Calculated properties

Calculations on CrLaCl6 in Fm-3m, no. 225 with r²SCAN yield a total magnetic moment per atom of 0.38 μB per atom.

Calculations on ReCs2FBr5(100) surface in I4mm, no. 107 (thickness t = 11.2 Å) with HISS (remark: not the ground state) yield a total magnetic moment per atom of 0.33 μB per atom.